[rev-vdW-DF2 on r2SCAN+rVV10 geometries] amorphous Hf2Si2O5N2, reaction Si-O + H2O → Si-OH + H-O of one molecule with one Si-O bond, at one 1.59 Å bond picked as typical, with the attacked Si bonded to 3 O and 1 N, and the leaving O to 2 Si at an angle of 171° to the bond (remark: the same calculation in r2SCAN+rVV10 missed its lab check on reaction energies; a learned potential made the glass; other bonds change too; the search is unsure in glasses with a metal; the attacked bond doesn't fully break): ΔE_rxn (vs. free molecule + empty glass, negative = favourable) = 0.74 eV
[r2SCAN+rVV10] SiOCH, modeled as methylated amorphous SiO₂ with 2.8 Si-CH₃ and 1.4 OH per nm², reaction [C2H3O2]* + MoO2Cl2 → Cl* + [C2H3O2]MoO2Cl at a full inhibitor layer of acetic acid (bound by AcOH + OH* → C2H3O2* + H2O; 0.7 per nm²), 1.45 nm² cell (remark: not checked against measurements; an unconfirmed saddle; one patch of a glass that a learned potential made; the slab may have a lower form): TS energy relative to separated reactants = 0.85 eV, activation barrier relative to the adsorbed state = 1.42 eV
[r²SCAN] TiN (space group Fm3̄m), iodine interstitial, most stable site, I takes a site of N and pushes that atom out, I next to 6 Ti and 13 N, host N displaced off the lattice sites (remark: rough, from a coarse k-mesh): Ω_rel = 34.6 Å3
[ωB97X-D3(BJ)] gaseous MnBr(CO)4⁺, sextet, cation of: bromotetracarbonylmanganese: Hirshfeld atomic charge of Mn = 0.35 e, Hirshfeld atomic charge of Br = -0.19 e, sum of the C and O Hirshfeld charges in each carbonyl ligand = 0.21 e, spin population (Hirshfeld) of the manganese atom = 4.53, spin population (Hirshfeld) of the bromine atom = 0.21, ρ_spin per CO ligand (Hirshfeld) = 0.07
[ωB97M-V/SMD//B3LYP-D4] Al–O bond cleavage in AlF₂(H₂O)-OAl(OH)₂(H₂O) (a cluster model of Al₂O₃) by HF₂⁻ in aqueous solution, 3 further explicit waters, etchant at 1 mol/L, a path on which the metal first binds the new group (remark: this method missed its lab check; includes the metal's uptake of water; the metal may hold too few waters; forms with a further bridge, which can be much lower, were left out): electronic complexation energy (reactant complex minus separated reactants) = -93.1 kJ/mol, Eel(TS1, Al-F formation) − Eel(separated reactants) = -77.7 kJ/mol, electronic energy of intermediate I1 (bond retained, non-aqua ligand newly attached to the metal) measured from the separated-reactant limit = -139.5 kJ/mol, electronic energy of the second transition state relative to the separated reactants (Al-F forms and H transfer) = -108.6 kJ/mol, IM2 electronic energy vs. isolated reactants (non-water ligand added to metal, target bond unbroken) = -151.5 kJ/mol, electronic energy of the aluminum–oxygen bond cleavage transition state (TS3) referenced to the infinitely separated reactants = -127.4 kJ/mol
[r²SCAN] amorphous InGaZnO₄, O atom (neighbours Ga at 1.88 Å (which has 5 O), Zn at 2.10 Å (5 O), In at 2.14 Å (5 O), In at 2.35 Å (5 O); 2.62 Å from the defect) at an O vacancy (charge 0; the missing O was bonded to 3 In and 1 Zn; nearest metals Zn at 1.6 Å, In at 2.0 Å, In at 2.3 Å, In at 2.5 Å and Zn at 3.0 Å) (remark: such values missed their lab check; a learned potential made the glass): nuclear quadrupole coupling constant C_Q of ¹⁷O = 4.06 MHz, electric field gradient asymmetry parameter = 0.47
[HSE06 on r2SCAN+rVV10 geometries] wurtzite AlN with 37.5% Sc on the cation sublattice, stress-free, one quasi-random Al30Sc18N48 cell, lowest unconstrained path found for polarization reversal in 48 formula units (remark: not checked against measurements; its saddle is one of uniform reversal): barrier height for polarization switching = 56.0 meV per formula unit
[scalar-relativistic r2SCAN] free pair of neutral helium atoms, lowest electronic state found, relative to the separate atoms (remark: this method missed its lab check on noble gases' repulsion below 80 eV): two-body interaction energy at 0.6 Å separation = 18.59 eV, two-body interaction energy at 0.7 Å separation = 12.80 eV, two-body interaction energy at 0.8 Å separation = 8.766 eV, two-body interaction energy at 0.9 Å separation = 5.963 eV, two-body interaction energy at 1 Å separation = 4.033 eV, two-body interaction energy at 1.1 Å separation = 2.714 eV
[scalar-relativistic r2SCAN] pair of neutral S and Co atoms in vacuum, lowest electronic state found, positive if the Co end is positive: dipole moment at a separation of 1.8 Å = 3.61 D
[r2SCAN+rVV10] polar orthorhombic Hf₀.₅Zr₀.₅O₂ (space group 29) with cation-site Al at 12.5% and compensating O vacancies on 3.12% of the O sublattice, stress-free, one quasi-random Hf14Zr14Al4O62 cell, single domain, axis 1 the long one and 3 along the polarization as counted from fluorite (remark: not checked against measurements; the polar phase is strongly distorted; a more distorted form of the stress-free polar phase is lower; uncertain, as one strain is very soft; linear only in small strains): piezoelectric modulus d33 = -8.7 pm/V, piezoelectric modulus d31 = -0.5 pm/V, piezoelectric modulus d32 = -0.7 pm/V, piezoelectric modulus d15 = -2.9 pm/V, piezoelectric modulus d24 = 9.1 pm/V
[r²SCAN] monoclinic HfO₂, complex of zirconium replacing hafnium and the hafnium vacancy, in the lowest form on its migration path (remark: a rival form or path lies close; an unsure charge correction; not checked against measurements): ΔV_rel (q = -4, EF = EV) = 11.4 Å3, V_rel (q = -4, EF = CBM) = 8.0 Å3
[r²SCAN] antipolar orthorhombic (Pbca) HfO2 with Co on 3.12% of the cation sites and compensating vacancies on 1.56% of the O sites, stress-free, one quasi-random Hf31CoO63 cell (remark: not checked against measurements): shortest pseudocubic lattice parameter = 5.003 Å, pseudocubic lattice parameter bpc, with apc ≤ bpc ≤ cpc = 5.072 Å, longest pseudocubic lattice constant = 5.223 Å
[HSE] α-Al₂O₃, aluminum vacancy, charge -1, spin 1, about C1 symmetry, nucleus: O with 3 Al at 1.87 to 1.94 Å, with the most spin, mean of 2 alike: Np↑ − Np↓ in the atom's PAW sphere = 0.646 electrons
[RPBE + transition-state theory with r2SCAN vibrations] TiAl₃ (space group I4/mmm), titanium vacancy, D022 structure (remark: the same calculation in r2SCAN missed its lab check on diffusion in compounds): log10 D_defect (cm²/s) at 300 °C, in-plane (⊥ c) = -23.6
[rev-vdW-DF2] Al(N(CH₃)₂)Cl/IrAl(110) (Al/Ir termination) (remark: this method missed its lab check): E_form (ref. Al(s), CH₄(g), NH₃(g), HCl(g), H₂(g)) = -2.08 eV
[RPBE//rev-vdW-DF2] dissociation of adsorbed CHNH₂ into adsorbed NH₂ and CH on Si-terminated C49 TiSi₂(021) (lattice parameters a < c < b) (remark: not checked against measurements): energy change of the surface reaction, each species adsorbed on its own = -1.57 eV
[r2SCAN+rVV10] polar orthorhombic (Pca21) ZrO₂ with Ti on 6.25% of the cation sites, (001) film at +2% biaxial strain, one quasi-random Zr30Ti2O64 cell: CN_eff(Ti) = 5.3, mean Ti bond length = 1.975 Å, CN_eff(Zr) = 6.5, mean Zr bond length = 2.148 Å, CN_eff(O) = 3.2, mean O bond length = 2.135 Å
[ωB97M-V/SMD//B3LYP-D4] Si-H cleavage by H2O(l) in SiHF₂-H, 3 further explicit waters, in pure water, associative path (remark: this method missed its lab check; a structure keeps a stray imaginary mode): electronic energy of the adduct intermediate relative to the separated reactants = -24.9 kJ/mol
[transition-state theory on r2SCAN+rVV10] amorphous Si₂N₂O surface terminated with 1.7 NH₂, 3.4 OH and 3.4 NH groups per nm², reaction BuSH → SBu* + H* (by S-H scission, opening one of the surface's Si-N bonds; BuSH = butanethiol), 1.18 nm² cell, gas at 10 Pa (remark: this method missed its lab check on sticking probabilities; its edge-sharing tetrahedra may be unusually reactive; one patch of a glass that a learned potential made; the slab has a lower form; with estimated vibrations): base-10 logarithm of the Arrhenius A factor for reaction from the adsorbed precursor state in s⁻¹ at 250 °C = 11.5, base-10 logarithm of the unimolecular rate constant from the adsorbed state in s⁻¹ at 250 °C = -3.2
[r2SCAN + Boltzmann transport with a constant mean free path] hcp Ca, r2SCAN structure (remark: this method missed its lab check; the mean Hall coefficient's sign depends on the scattering that is assumed; the bands' parts of the mean Hall coefficient nearly cancel, so unequal scattering could change even its sign): low-field Hall coefficient R0 for H ∥ a at T = 295 K = 0.192 ×10⁻¹⁰ m³/C, normal Hall coefficient at 295 K in a weak magnetic field parallel to c (negative for n-type conduction) = 0.688 ×10⁻¹⁰ m³/C, orientationally averaged weak-field ordinary Hall coefficient at 295 K = 0.358 ×10⁻¹⁰ m³/C
[ωB97M-V//PBE0-D3(BJ)] gas-phase reaction Ga(OiPr) → Ga(OH) + propene (remark: not checked against measurements): ΔH‡ (298 K), one step = 262.2 kJ/mol, one-step Gibbs energy of the transition state relative to the reactants at 298 K and 1 bar = 260 kJ/mol, one-step Gibbs energy of the transition state relative to the reactants at 500 K and 1 bar = 259 kJ/mol, one-step Gibbs energy of the transition state relative to the reactants at 700 K and 1 bar = 257 kJ/mol
[GGA-PBEsol] stack of monoclinic ZrO2(010) between TiN(001) electrodes with 5.5 more O per nm², interface 2 (remark: one small model of the interface; the same calculation in HSE06 failed its lab check): SBH for electrons at the metal/oxide contact = 1.30 eV
[r2SCAN+rVV10] short-circuited metal-insulator-metal stack (metal: Al(111), insulator: wurtzite Al₀.₆₇Sc₀.₃₃N(0001)), 8 cation planes thick, ordered alloy with zigzag chains of the rarer cation, fcc Al strained to fit the film, abrupt single-domain model, with 1 N removed and 1 O added for each outermost cation at its top interface (remark: not checked against measurements; an electrode reconstructed; carriers spilled into the film in r2SCAN+rVV10, so barriers and fields reflect a pinned band edge, not the interface): average electron barrier of the two contacts, poled up minus poled down = -0.77 eV, voltage on the top electrode that equalizes the depths of the two ferroelectric wells, to first order = -0.19 V
[HSE06 on r2SCAN geometries] a-GaZnO (Ga:Zn = 1:2), O atom (bonded to 1 Ga and 2 Zn at 1.83 to 2.00 Å), defect-free, quenched sample 2 (remark: such values missed their lab check; a learned potential made the glass): nuclear quadrupole coupling constant C_Q of ¹⁷O = 5.40 MHz